Computed values

| compound | functional | segregation energy with respect to a bulk site [eV] | electron barrier height shift [eV] | volume expansion caused by the dopant [Å³] |
|---|---|---|---|---|
| B_Si defect coordinated to 4 Ti and 2 Si at site 3 in plane 1 of Si/a-Ti0.50Si0.50 junction sample 14 | r2SCAN (VASP, relaxed) | 0.61 | 0.100 | -5.92 |